Calculations on LaMnSe3 [No. 14] with r2SCAN+rVV10 yield a formation enthalpy of -1.49 eV per atom.